r²SCAN molecular dynamics gives a recoiling O atom in InGaZnO4 (layered, Ga/Zn-ordered structure, axes b < a < c, bonded to 3 In and 1 Zn, 182-atom cell at 0 K, kicked along [0.54 -0.85 1], 38° from pointing at a bonded neighbour, on a line that passes 0.7 Å from the O atom 4.7 Å ahead) a farthest excursion of the struck atom (after a recoil of 11.9 eV) of 2.08 Å, a farthest excursion of the struck atom (after a recoil of 14.3 eV) of 2.54 Å, a farthest excursion of the struck atom (after a recoil of 17.2 eV) of 3.12 Å and a farthest excursion of the struck atom (after a recoil of 20.6 eV) of 5.27 Å.